First-principles data

Y6SnSi2 (No. 71) by DFT (r2SCAN) => nearest neighbours (Si–Si) 2.39 Å, nearest neighbours (Y–Si) 2.88 Å, nearest neighbours (Y–Sn) 3.17 Å
NpOCl (R-3m) by r2SCAN+rVV10 => electron density of states mass 3.6 m_e, effective density of conduction states at 300 K 1.7e+20 per cm³, distance to the next conduction band of its spin 0.29 eV, hole mass 10 m_e, hole density of states mass 9.3 m_e, effective density of valence states at 300 K 7.2e+20 per cm³
Ni4Nb2O9 (No. 60) by r2SCAN+U => shear modulus 76.7 GPa, Young's modulus 201 GPa, Poisson ratio 0.31, density 5.90 g/cm³, hydrostatic bulk modulus 180 GPa, universal anisotropy index 0.04
ScZr2P (No. 63) by DFT (r2SCAN) => permittivity at 633 nm (ε1) -0.37, permittivity at 633 nm (ε2) 23